Calculated properties

SG4 run on trigonal ordered Ga1.5Al1.5N2P (P3m1, No. 156), V_N (q = 0) (site 3 of 4), 36-atom supercell, referenced to the pure elements (remark: doubtful: it includes the strain energy of another functional's geometry) finished: formation energy = 3.56 eV
DFT (r2SCAN) run on monoclinic Sb3AsTe3 (C2/m, No. 12), V_Sb (q = 0) (site 1 of 3), supercell of 42 atoms finished: D(E) averaged from about 0.4 eV below to about 0.4 eV above EF = 0.217 states/eV per atom
DFT-PBEsol run on tetragonal KCaAs (P4/nmm, No. 129) finished: volume per atom = 32.4 Å^3/atom
rev-vdW-DF2 run on monoclinic ordered GeS0.4Se0.4Te0.2 (Cm, No. 8), (010) surface plane, thickness t = 3.9 Å finished: electron affinity (EA) = 3.72 eV
hybrid DFT (HSE06) run on cubic ordered W0.75Mo0.25 (Fm-3m, No. 225), V_W (q = 0) (next to 8 W), supercell of 32 atoms (remark: doubtful) finished: D(E) averaged from about 0.4 eV below to about 0.4 eV above EF = 0.326 states/eV per atom
DFT-PBEsol run on V5Se4 (I4/m), Cd substituting for V (7-fold site), 1 in 15 finished: substitution energy = 2.70 eV
r2SCAN+rVV10 run on L12 TiPt3 (Pm-3m), In substituting for Ti, 1 in 8 finished: D(E) averaged from about 0.4 eV below to about 0.4 eV above EF = 0.457 states/eV per atom
DFT (r2SCAN) run on MgCd3Te4 (P-43m), S substituting for Te, 1 in 16 finished: substitution energy = -0.48 eV